DFT results

According to r2SCAN meta-GGA, orthorhombic Ca3PbH2 (space group Cmcm) has a distance to the next valence band of 0.14 eV.

At the r2SCAN meta-GGA level, rhombohedral Sr2Mg3Ga (space group R-3m) shows a colour CIELAB (L*) of 86, a colour CIELAB (a*) of -1, a colour CIELAB (b*) of 13 and a colour CIELAB (C*) of 13.

At the r²SCAN+rVV10 level, monoclinic NaMg2In2Cl7 (space group C2/m) shows a mean electron mass of 0.89 electron masses.

According to r2SCAN meta-GGA, orthorhombic FeAl2 (space group Pnma) has a field gradient Vzz (Fe) of 3.39 ×10²¹ V/m² and a field gradient's asymmetry (Fe) of 0.84.

According to r²SCAN+rVV10, C11H15ClN2O3S (space group P-1) has an electron mass (at 16° from b) of 2.2 m_e, an electron mass (at 16° from the normal to the bc plane) of 11 m_e and an electron mass (at 2° from the normal to the ab plane) of 35 m_e.

According to r2SCAN meta-GGA, orthorhombic SrPd6Si6 (space group Ibam) has an interband ε2 (3 eV) of 12 and an interband ε2 (5 eV) of 8.2.

At the r²SCAN+rVV10 level, tetragonal Sr2Pd4AgBi3 (space group P-4m2) shows an interband ε2 (3 eV) of 8.2 and an interband ε2 (5 eV) of 6.4.

According to r2SCAN meta-GGA, tetragonal Ta5W4Au (space group P4/mmm) has a states at Fermi level with spin-orbit coupling of 0.84 per eV per atom.

At the HSE06 hybrid DFT level, tetragonal Na3ZnH5 (space group I4/mcm) shows a calculated least direct gap of 5.03 eV and a calculated band gap with spin-orbit coupling of 4.45 eV.

According to r²SCAN+rVV10, Ba2Au3InSb4 (space group P-4m2) has a volume of 27.6 Å³ per atom.

At the r²SCAN+U level, triclinic La2NiPuO8 (space group P-1) shows a nearest neighbours (Ni–O) of 1.79 Å, a nearest neighbours (Pu–O) of 1.86 Å and a nearest neighbours (La–O) of 2.35 Å.

According to r2SCAN meta-GGA, rhombohedral La4RhAgAu2 (space group R-3m) has a field gradient Vzz (Rh) of 5.12 ×10²¹ V/m², a field gradient's asymmetry (Rh) of 0.00, a field gradient Vzz (Ag) of -2.79 ×10²¹ V/m² and a field gradient's asymmetry (Ag) of 0.00.

At the r²SCAN+U level, trigonal Li2RaMnV2O8 (space group P-3) shows a calculated band gap of 2.78 eV.

At the r2SCAN meta-GGA level, ZrSi2-type LuGe2 shows an elastic constant (C11) of 148 GPa, an elastic constant (C12) of 61.8 GPa, an elastic constant (C13) of 56.2 GPa, an elastic constant (C22) of 91.1 GPa, an elastic constant (C23) of 53.6 GPa and an elastic constant (C33) of 178 GPa.

At the r2SCAN meta-GGA level, triclinic CuMg2(AsO4)2 (space group P-1) shows an elastic constant (C11) of 175 GPa, an elastic constant (C12) of 70.8 GPa, an elastic constant (C13) of 61.9 GPa, an elastic constant (C22) of 129 GPa, an elastic constant (C23) of 48.4 GPa and an elastic constant (C33) of 144 GPa.

According to r²SCAN+rVV10, triclinic C11H12CuMoN2O9P2 (space group P-1) has a site moments (Cu) of 0.68 μB.

At the r2SCAN meta-GGA level, cubic Na2Pd6P (space group Fm-3m) shows a reflectance (450 nm) of 35 %, a reflectance (550 nm) of 41 %, a reflectance (633 nm) of 55 % and a reflectance (650 nm) of 59 %.

According to r2SCAN meta-GGA, tetragonal ZrRh3Al2 (space group P4/mmm) has an energy of formation of -1.03 eV per atom.

According to HSE06 hybrid DFT, Cd4Te3O11(TeO3) (space group P-1) has a calculated band gap of 3.60 eV.

At the r2SCAN meta-GGA level, trigonal HfZr3Bi2As2 (space group P3m1) shows an elastic constant (C11) of 159 GPa, an elastic constant (C12) of 72.3 GPa, an elastic constant (C13) of 84.7 GPa, an elastic constant (C33) of 175 GPa, an elastic constant (C44) of 98.4 GPa and an elastic constant (C14) of -0.5 GPa.

According to r2SCAN meta-GGA, orthorhombic HfNiZn2 (space group Cmcm) has an energy of formation of -0.29 eV per atom.

According to r²SCAN+rVV10, triclinic C20H36N4O4P2S4 (space group P-1) has a mean electron mass of 1.50 electron masses.

At the r²SCAN+U+rVV10 level, monoclinic Co2(SeO3)Cl2 (space group P21/m) shows a nearest neighbours (Se–O) of 1.71 Å, a nearest neighbours (Co–O) of 2.03 Å and a nearest neighbours (Co–Cl) of 2.25 Å.

At the r²SCAN+rVV10 level, orthorhombic YBi2 (space group Pnma) shows a mean Bader charge (Y) of 1.60 e and a mean Bader charge (Bi) of -0.80 e.